PET-OMat-S (machine-learned potential) predicts that the neutral Cu vacancy in tetragonal MoCuAl2 (P4/mmm) (32-atom supercell, elemental reference states) has a formation energy of 1.2 eV.